a TiGeN2O(010) slab [Cc] (9.0 Å film) was studied in r2SCAN, where its E_vac − E_VBM equals 5.39 eV.
Within AM05, the (100) surface of YBiSe [P4/nmm] (4.2 Å film) is found to have an E_vac − E_VBM of 4.57 eV.
Within SG4, a ZnLiFrPo2(100) slab [I-4m2] (4.6 Å film) is found to have an E_vac − E_VBM of 4.37 eV.
A sheet of Re2NiO8 [P-3m1] (2 layers) was studied in HSE06, where its E_vac − E_VBM equals 9.52 eV.
Within HLE16, a sheet of PdGeS3 [Cmc21] (2 layers) is found to have an E_vac − E_VBM of 7.28 eV.
A (10-10) film of Cs2LaAgI6 (about 7 Å thick) was studied in r2SCAN, where its E_vac − E_VBM equals 5.35 eV.
A sheet of C3NH5Br [P-1] (2 layers) was studied in LDA, where its E_vac − E_VBM equals 6.76 eV.
a Zn2HgBeS4(11-20) slab [R3m] (7.5 Å film) was studied in HSE06, where its E_vac − E_VBM equals 6.60 eV.
A sheet of LaBrI2 [Cmcm] (2 layers) was studied in rVV10, where its E_vac − E_VBM equals 6.32 eV.
a MgCaSrAsSb(100) slab [Cmc21] (6.7 Å film) was studied in BLYP, where its E_vac − E_VBM equals 2.95 eV.
Within MS0, a SrHF(101) slab [P4/nmm] (13.3 Å film) is found to have an E_vac − E_VBM of 5.04 eV.
Within TM, an In5PAs2Sb2(100) slab [I-4m2] (8.8 Å film) is found to have an E_vac − E_VBM of 4.64 eV.